Calculated properties

formula  symmetry  functional  perceptual lightness L*  a* coordinate in CIELAB color space  CIE 1976 b* coordinate  C*ab
Pd3Bi2Sb2  #12  r²SCAN  85  -1  6  6
RaAsF  Cmcm  r2SCAN+rVV10  50  30  7  30
LaPt4Sn2  I4/mcm  r²SCAN  77  2  1  2
La4RhSb  #15  r²SCAN  75  3  5  6
Cu2C2N3H2Cl2  #74  r²SCAN  37  -1  -5  5
Pd2Pt8Ga  C2/m  r²SCAN  88  -1  4  4
ErZn2  #74  r²SCAN  78  1  11  11
TiMnAl6  #123  r²SCAN  82  -3  1  3